We ran PET-MAD-S 1.6 (machine-learned potential) on Pt2Ag3 (R-3m, #166) (remark: without LO-TO splitting) and found that its highest optical phonon frequency at Γ is 164 cm⁻¹.